rev-vdW-DF2 predicts that the reaction SiH2I2* → SiHI2* + H* on Ni/Si-terminated NiSi(111) precovered with 1.9 Me-amd per nm² (1.54 nm² cell, Me-amd: N,N'-dimethylacetamidinate) (remark: this method missed its lab check on clean surfaces' barriers; a pose with a barely broken bond is lower; an adsorbed state may be short-lived; it may split as it lands; the layer rearranges into a higher form than its reference, and a lower one may exist; the search may have missed a lower arrangement of the layer; getting through the layer probably has a higher barrier; only an estimate, as no saddle converged) has an energy barrier for the surface reaction from the adsorbed initial state of 0.19 eV.

RPBE//rev-vdW-DF2 gives the reaction Mo(N(CH3)2)4* → Mo(N(CH3)2)3* + N(CH3)2* on Mo(110) precovered with 5.7 CH3 per nm² (1.75 nm² surface supercell) (remark: the reactant is unbound in this method, so this means little) an energy barrier for the surface reaction from the adsorbed initial state of 0.66 eV.

r²SCAN+rVV10//rev-vdW-DF2 predicts that the reaction Ru(C2H5)Cp(CO)2* → Ru(CH3CH)Cp(CO)2* + H* on Ru(10-11) (remark: the same calculation in rev-vdW-DF2 missed its lab check; the barrier may be far too high, as the path may not begin at the reactant's lowest pose) has an energy barrier for the surface reaction from the adsorbed initial state of 0.59 eV.

RPBE//rev-vdW-DF2 gives the reaction Ir(CH2CH)(C2H4)(acac)* → Ir(C2H4)(acac)* + CH2CH* on Ir(100) (acac: acetylacetonate) an energy barrier for the surface reaction from the adsorbed initial state of 0.85 eV.

r²SCAN+rVV10//rev-vdW-DF2 predicts that H loss from adsorbed cyclopentadienyl to give cyclo[CCHCHCHCH]* and H* on Al-terminated NiAl(100) (remark: the same calculation in rev-vdW-DF2 missed its lab check; a much lower path may exist) has an energy barrier for the surface reaction from the adsorbed initial state of 1.56 eV.

optB88-vdW//rev-vdW-DF2 predicts that the reaction SiHCl3* → SiCl3* + H* on Si-terminated Mo3Si(110) precovered with 8.9 C per nm² (1.35 nm² cell) (remark: the same calculation in rev-vdW-DF2 missed its lab check on clean surfaces' barriers; the surface itself rearranges; may include a further rebuilding of the surface) has an energy barrier for the surface reaction from the adsorbed initial state of 0.63 eV.

rev-vdW-DF2 gives the reaction acac* → CH3C(CH)O* + CH3CO* on Al/Cu-terminated η2-CuAl(001) (axes b < c < a) (acac: acetylacetonate) (remark: this method missed its lab check) an energy barrier for the surface reaction from the adsorbed initial state of 0.48 eV.

rev-vdW-DF2 predicts that the reaction Ru(Me-amd)2(CO)2* → Ru(Me-amd)(CO)2* + Me-amd* on Al-terminated RuAl(100) precovered with 4.3 C2H5 per nm² (1.61 nm² cell, Me-amd: N,N'-dimethylacetamidinate) (remark: this method missed its lab check on clean surfaces' barriers; the barrier may be too high, as the path starts above the reactants' lowest state; only an estimate, as no saddle converged) has an energy barrier for the surface reaction from the adsorbed initial state of 1.80 eV and a TS energy vs. gas-phase reactant of 0.87 eV.

rev-vdW-DF2 predicts that the Al(CH3)3* → Al(CH3)2* + CH3* step on acac-precovered Rh(111) (1.9 acac nm⁻²) (1.57 nm² cell, acac: acetylacetonate) (remark: this method missed its lab check on clean surfaces' barriers; an adsorbed state may be short-lived) has an energy barrier for the surface reaction from the adsorbed initial state of 0.07 eV.

RPBE//rev-vdW-DF2 predicts that the reaction MoCp2* → Mo(Cp)* + (Cp)* on Mo/Si-terminated tetragonal MoSi2(110) has an energy barrier for the surface reaction from the adsorbed initial state of 0.77 eV.

optB88-vdW//rev-vdW-DF2 predicts that the reaction Co(EtCp)2* → Co(EtCp)* + (EtCp)* on Si-terminated CoSi2(111) precovered with 5.4 Cl per nm² (1.49 nm² surface supercell) (remark: the same calculation in rev-vdW-DF2 missed its lab check on clean surfaces' barriers; includes a transfer of charge that depends on the cell, and is probably overstated; the saddle has no imaginary mode on a rigid slab; DFT didn't follow the whole path; the saddle is mainly another motion than the bond's breaking) has an energy barrier for the surface reaction from the adsorbed initial state of 2.83 eV.

r²SCAN+rVV10//rev-vdW-DF2 predicts that the loss of one H atom from adsorbed SiH(CH3)3 to the Ni(111) surface, leaving Si(CH3)3* and H* (remark: the same calculation in rev-vdW-DF2 missed its lab check; the path may rise further; it probably has a faster way to split; only an estimate, as no saddle converged) has an energy barrier for the surface reaction from the adsorbed initial state of 0.19 eV and a TS energy vs. gas-phase reactant of -0.29 eV.